DFT results

When YMgAl (Imma, orthorhombic) is calculated with DFT (r2SCAN), the formation energy is -0.3 eV per atom.